First-principles data

WMoGeSi3 in No. 8, +3% biaxial strain in the (001) plane, other dimensions held by PET-MAD-S 1.6 (machine-learned potential) -> E_strain 34.75 meV atom⁻¹, mean in-plane stress σ_∥ (positive = tensile) 12.67 GPa
MgNiFe4O8 in No. 160, -2.4% biaxial strain in the (0001) plane, other dimensions held by MACE-MPA-0 (machine-learned potential) (remark: not the ground state) -> E_strain 15.48 meV atom⁻¹, mean in-plane stress σ_∥ (positive = tensile) -9.349 GPa
Nb2MoN3 in No. 187, +3% uniaxial strain along [1-100] by MACE-MPA-0 (machine-learned potential) -> E_strain 9.539 meV atom⁻¹, tension-positive uniaxial stress 9.287 GPa
SrIn2SbP in No. 186, +0.5% uniaxial strain along [0001] by rev-vdW-DF2 -> E_strain 0.143 meV atom⁻¹, tension-positive uniaxial stress 0.311 GPa